| crystal | symmetry | method | remark | heat of formation [eV per atom] | measured |
|---|---|---|---|---|---|
| SrMg₂Sb₂ | #164 | PET-MAD-S 1.6 (machine-learned potential) | - | -0.95 | - |
| W2VN3 | P-6m2 | RPBE | - | -0.51 | - |
| WV₂Ru | #225 | DFT (PBE) | - | -0.19 | - |
| Sb₂Al₂P₃As | #156 | DFT-LDA | - | -0.03 | - |
| Ta₃VC₂ | #156 | RPBE | doubtful: it includes the strain energy of another functional's geometry | -0.57 | - |
| Ga₃PSb₂ | #44 | PET-OMAD-S (machine-learned potential) | - | -0.19 | - |
| Li7Zn | P-6m2 | revTPSS | doubtful: it includes the strain energy of another functional's geometry | -0.01 | - |
| Cu₂SiO₃ | #36 | DFT (PBE) | - | -1.41 | - |
| NbZrN₂ | #187 | r2SCAN meta-GGA | - | -1.57 | - |
| AgAl | #194 | PET-OMAD-S (machine-learned potential) | - | -0.09 | - |
| rock-salt zirconium mononitride | #225 | WC | - | -1.95 | formation enthalpy -368.4 kJ/mol (298 K) |
| L12 ScGa3 | Pm-3m | DFT (PBEsol) | - | -0.56 | - |
| MoSiC₂ | #160 | DFT (PBE) | doubtful: it includes the strain energy of another functional's geometry | 0.25 | - |
| VZr2CN2 | P3m1 | DFT (PBEsol) | - | -1.36 | - |
| Cu₃LaAl₂O₆ | #12 | r2SCAN meta-GGA | - | -2.26 | - |
| YAuPb | F-43m | DFT (PBEsol) | - | -0.74 | - |